Simulation summary

r²SCAN run on Sc3BO6 (space group Pnma), (021) facet finished: specific surface energy = 1.37 J m⁻²
AMSET (on r2SCAN's bands) run on BaSrMgO3 (space group C2/c), wavelength: 213, thickness: 1200, diameter: 40, bias: 3, gap: HSE06, bands: semilocal finished: electron drift mobility in the photodiode = 37.7 cm2/V·s, hole drift mobility in the photodiode = 2.1 cm2/V·s
r²SCAN run on luzonite-type InGa3P4 finished: formation energy per atom = -0.46 eV/atom
PBEsol run on Ti3GeC (space group Cmcm) finished: phonon-limited resistivity along the most conductive direction at 300 K = 15.21 μΩ-cm, ratio of the resistivity along the least conductive direction to that along the most conductive = 3.51, phonon contribution to the electrical resistivity at 77 K (Ziman formula) = 2.43 μΩ-cm, phonon-limited (1/ρ)(dρ/dT) at T = 300 K = 0.411 % per K, Drude relaxation time at 300 K = 13.4 fs, PBEsol plasma energy = 3.72 eV
G₀W₀@r2SCAN, with spin-orbit coupling where it matters, at 300 K run on Sr3Ga3SbSi2O14 (space group P321) finished: hole DOS effective mass (G0W0) = 14.86 m0
r²SCAN run on Ta4GeB (space group P4/mcc), (111) facet finished: specific surface energy = 2.92 J m⁻²
r2SCAN+U+rVV10 run on BiI3-type FeCl3 finished: modulus of rigidity = 12 GPa, elastic modulus (E) = 30 GPa
r²SCAN run on ScZr2Ni (space group Cmcm) finished: transport spin polarization (negative if minority spins dominate) = 0.00 %, lowest Drude plasma frequency in any crystal direction = 2.52 eV, ωp (maximum over directions) = 3.15 eV, resistivity scaling figure of merit ρ0 × λ = 16.5 10⁻¹⁶ Ω m², resistivity times electron mean free path along the axis where the product is smallest = 13.1 10⁻¹⁶ Ω m², resistivity–mean free path product along the least favorable axis = 20.7 10⁻¹⁶ Ω m²